PBEsol run on Ga2AlPAs2 in Pm, Si_P defect (next to 2 Al and 2 Ga), substituted fraction x = 1/4 finished: cell length a = 6.875 Å, lattice constant b = 3.963 Å, lattice parameter c = 9.735 Å, doped-site bond distance d_avg, averaged over the 4 nearest neighbours = 2.405 Å, ΔV_atom/V_atom = 0.908 %
PBEsol run on YScN2 in C2/m finished: Hill shear modulus = 137.9 GPa, aggregate Young's modulus Y (VRH) = 330.9 GPa
RPBE run on rock-salt LaTe in Fm-3m, (001) surface, 13.0 Å film (remark: doubtful: it includes the strain energy of another functional's geometry) finished: surface energy per unit area = 0.22 J/m²
PBEsol run on ordered Na0.5Li0.5H2N in Fdd2 finished: mean atomic volume = 9.0 Å³/atom